Computed values

Formula	Space group	Functional	Result
AgHgIS	No. 10	HSE06	calculated least direct gap 2.29 eV
KAlS2	I-4m2	r²SCANh	calculated least direct gap 4.01 eV; density 2.39 g/cm³; energy above competing phases 84 meV/atom
CaGeSe2	R-3m	r2SCAN	calculated least direct gap 1.65 eV
AlKSe₂	No. 122	r²SCAN+rVV10	calculated least direct gap 3.32 eV